DFT (r2SCAN) gives a neutral vacant manganese site (Va_{Mn}) in spinel Sc2MnSe4 (28-atom simulation cell) a total spin magnetic moment of the cell of 13 Bohr magnetons and a maximum local spin moment of 4.294 Bohr magnetons.
DFT-PBE predicts that Na substituting for Sr in PbSrTi2O6 (space group P4mm) (1 in 4) (remark: doubtful) has a total spin magnetic moment of the cell of 0.483 Bohr magnetons and a maximum local spin moment of 0.058 Bohr magnetons.
PBE+D3(BJ) gives a neutral vacant magnesium site (Va_{Mg}) in MgZnO2 (space group R-3m) (28-atom simulation cell) a total spin magnetic moment of the cell of 2 Bohr magnetons and a maximum local spin moment of 0.196 Bohr magnetons.
r2SCAN+rVV10 predicts that Ta substituting for W in WMoO6 (space group Pc) (1 in 4) (remark: doubtful: the moment doesn't fit the electron count, so bands are partly filled on this k-mesh) has a total spin magnetic moment of the cell of 0.556 Bohr magnetons and a maximum local spin moment of 0.066 Bohr magnetons.